Task: estimate the PBEsol (on a learned potential's structures, which DFT didn't relax again where its forces were small, with any size correction from that potential's own relaxations) result for benitoite-type BaSi$_{4}$O$_{9}$ (ion: Cu, by: interstitial, directions: 1).
Answer: migration barrier for interstitial Cu 1.33 eV

Task: estimate the r²SCAN (on a learned potential's structures, which DFT didn't relax again where its forces were small, with any size correction from that potential's own relaxations) result for SrTe3O8 [P42/m].
Answer: migration barrier for interstitial Cu 0.50 eV